Computed values

We ran r²SCAN+rVV10 on tetragonal (P4mm) PbZr0.5Ti0.5O3(001) sandwiched between SrO-terminated SrMoO3(001) electrodes under short-circuit conditions (17 cation planes thick, ending in (Zr,Ti)O2, ordered alloy, cubic perovskite SrMoO3 strained to fit the film, abrupt single-domain model, at the interface that the polarization points toward) (remark: not checked against measurements) and found that its number of contacts per unit area between film Zr and electrode Sr atoms is 12.6 per nm², its smallest interatomic separation between film-side Zr and electrode-side Sr is 3.59 angstrom, its average contact length d_avg from zirconium in the film to strontium in the electrode is 3.59 angstrom, its number of contacts per unit area between film Pb and electrode Sr atoms is 6.3 per nm², its smallest interatomic separation between film-side Pb and electrode-side Sr is 4.07 angstrom and its average contact length d_avg from lead in the film to strontium in the electrode is 4.07 angstrom.